With PBEsol, we obtain for the (11-20) surface plane of ZrTa3Al2C2 in P3m1, #156 (4.7 Å thick film) an E_vac − E_F of 3.8 eV.